Rb4HfO4 (space group P21/c) was studied in r²SCAN, where its shear modulus equals 13 GPa and its Young's modulus equals 34 GPa. Within HSE, β-Li$_{5}$AlO$_{4}$ is found to have a formation energy of -2.29 eV per atom.